Computed values

Co3Ga2Mn3 (space group Pmmm) was studied in DFT (r2SCAN) (remark: the magnetic order is undecided), where its total magnetic moment per atom equals 1.92 μB per atom.
Within DFT (r2SCAN), kotulskite (palladium monotelluride) (space group P63/mmc) is found to have a spectral bandwidth of optical hyperbolicity of 0.00 eV, a chroma C* of 13, a CIELAB lightness of 90, an a* (redness/greenness) of -6, a b* value of 11 and a lowest plasma energy E_p over electric-field directions of 5.18 eV.
Within r2SCAN+rVV10, Na3Sr2Cl7 (space group Cm) (no spin) is found to have a calculated band-gap energy of 5.73 eV.
AlB6O18ScSr6(11-20) (space group R-3) was studied in DFT (r2SCAN), where its surface energy equals 1.05 J/m^2.